DFT results

formula  space group  system  functional  result
moganite (silicon(IV) oxide)  -  +3% [010]/[001] shear strain  non-SCC DFTB (tight binding)  E_strain 0.012 meV atom⁻¹; stress in shear 0.017 GPa
wurtzite AlAs  P63mc  +2% uniaxial strain along [0001], other dimensions held  PET-MAD-S 1.6 (machine-learned potential)  E_strain 4.016 meV atom⁻¹; stress along the uniaxial loading direction (positive for tension) 2.802 GPa